DFT results

- alpha-quartz germanium oxide (P3_121, #152), substitutional Mg on the Ge site (Mg_Ge), total spin moment of 1 μB in the +1 charge state and 0 μB in the 0 charge state: DFT-r2SCAN (remark: it has rearranged away from the named sites; the same atoms are lower as another defect) ΔQ (+1/0) 2.79 amu^½ Å, maximum atomic displacement between charge states +1 and 0 0.26 angstrom
- interstitial-type O defect near the interface of an orthorhombic Hf0.5Zr0.5O2(100) layer on non-crystalline Al2O3, 2.4 Å deep in the amorphous Al2O3 measured from interface #1, number of Al bonds 4 for charge 0 e and 3 for charge -2 e: DFT-HSE06 (remark: one site in one model; a metastable level; not converged with the cell's size; this method missed its lab check; includes rebonding) ΔQ (0/-1) 6.8 amu^½ Å
- β-Ga2O3 (C2/m), C on O's site next to interstitial H, on the O site with 3 Ga neighbours at a mean 1.91 Å, net spin 0 μB at charge +1 and 1 μB at charge 0, in a metastable form at charge +1: DD-r2SCAN (remark: one charge is never the lowest (negative U)) ΔQ (+1/0) 6.56 amu^½ Å, maximum atomic displacement between charge states +1 and 0 0.85 angstrom
- wurtzite ZnO (P63mc), vanadium (V, which isn't a vacancy) on Zn's site, net spin 1 μB at charge +2 and 2 μB at charge +1: HISS ΔQ (+2/+1) 1.73 amu^½ Å, maximum atomic displacement between charge states +2 and +1 0.12 angstrom
- baddeleyite-type hafnium dioxide, pair made of substitutional Ba on the Hf site and an interstitial H atom (Ba_Hf–H_i), total spin moment of 0 μB in the +1 charge state and 1 μB in the 0 charge state: HISS (remark: one charge is never the lowest (negative U)) ΔQ (+1/0) 4.67 amu^½ Å, maximum atomic displacement between charge states +1 and 0 0.45 angstrom
- interstitial O near the interface of Al2O3 on cation-terminated In0.5Ga0.5As(001), 5.8 Å into the amorphous Al2O3 from interface 1, the upper cation-terminated (001) face of In0.5Ga0.5As against Al2O3, bonded to 2 Al + 1 O at charge 0, bonded to 3 Al at charge -2: DFT-HSE06 (remark: one site in one model; one charge is only metastable; includes a wider rearrangement of the stack; not converged with the cell's size; this method missed its lab check; includes rebonding) ΔQ (0/-2) 17.3 amu^½ Å
- cubic indium sesquioxide, substitutional Mn on the In site (Mn_In), at the In site with 6 O neighbors (average distance 2.18 Å), spin moment 3 μB in the +1 charge state and 4 μB in the 0 charge state, with the 0 charge state in a metastable structure: HISS ΔQ (+1/0) 2.68 amu^½ Å, maximum atomic displacement between charge states +1 and 0 0.32 angstrom
- rutile tin(IV) oxide (P4_2/mnm, #136), substitutional Ag on the Sn site (Ag_Sn), total spin moment of 1 μB in the 0 charge state and 2 μB in the -1 charge state: DD-r2SCAN ΔQ (0/-1) 1.53 amu^½ Å, maximum atomic displacement between charge states 0 and -1 0.12 angstrom